First-principles data

Crystal; Theory; Remark; Result
reaction GaFI(g) + e⁻ → GaI⁺(g) + F(g) + 2e⁻; r2SCAN-D4//ωB97X-D3(BJ); not checked against measurements; thermochemical threshold energy at 0 K 12.51 eV
the gas-phase dissociation SiHMeCl2 → SiHMeCl + Cl; r2SCAN-D4//ωB97X-D3(BJ); not checked against measurements; bond dissociation energy at 0 K 4.73 eV